Calculated properties

When GaBe2CuTe4 (I-4) is calculated with HSE06+D3, the theoretical smallest direct gap is 1.90 eV, the theoretical E_g^SOC is 1.31 eV, the crystal density is 5.83 g/cm³ and the energy above the convex hull of competing phases is 11 meV atom⁻¹.
When ScRbSe2 (R-3m) is calculated with r2SCAN meta-GGA, the crystal density is 4.34 g/cm³, the energy above the convex hull of competing phases is -48 meV atom⁻¹ and the cohesion energy is 4.31 eV atom⁻¹.
When the (10-1) surface of Sc2(SeO3)2(SeO4) (P21/c) is calculated with r2SCAN+rVV10, the surface energy per unit area is 0.62 J m⁻².
When Sr2Nb2O7 (Cmc21) is calculated with r2SCAN meta-GGA, the formation enthalpy is -3.21 eV atom⁻¹.
When Al3Ba3N5 (P-1) is calculated with r2SCAN meta-GGA, the magnetization M is 0.00 μB/atom.
When the (12-32) surface of La3YO6 (R-3) is calculated with r2SCAN meta-GGA, the surface energy per unit area is 1.08 J m⁻².
When a (101)-oriented surface of NiFe4 (I4/m) is calculated with r2SCAN meta-GGA, the workfunction is 3.93 eV.
When NbTi4Te8 (Cm) is calculated with r2SCAN+rVV10 (remark: the magnetic order is undecided), the magnetization M is 0.21 μB/atom.
We ran r2SCAN+rVV10 on anti-Ruddlesden-Popper Ba4Sb2O (I4/mmm) and found that its shear modulus of elasticity is 23 GPa and its modulus of elasticity in tension is 58 GPa.
When the (100) surface of P4O7Se (P21/c) is calculated with r2SCAN+rVV10, the surface energy per unit area is 0.19 J m⁻².
When the (110) surface of zinc-blende CdS (F-43m) is calculated with r2SCAN meta-GGA, the valence band maximum below the vacuum level is 6.25 eV. Measurements on CdS (phase not stated) find an ionisation energy of 6.7 eV (single crystal, (110) face, 1x1 surface).
When Sr3TeO4Br2 (Amm2) is calculated with r2SCAN meta-GGA, the formation enthalpy is -2.45 eV atom⁻¹.
We ran r2SCAN+rVV10 on As2TeS2 (C2/m) and found that its cell volume per atom is 24.7 Å³ per atom.
We ran r2SCAN meta-GGA on half-Heusler MgLiSb and found that its bulk elastic modulus is 40 GPa.
We ran PBEsol+DMFT at 600 K, paramagnetic on Fe9O10 (P-1) (remark: probably too wide) and found that its E_g (DMFT, paramagnetic) is 3.3 eV.
We ran r2SCAN meta-GGA on Cr3TlS5 (C2/m) and found that its theoretical smallest direct gap is 1.05 eV and its theoretical E_g^SOC is 0.74 eV.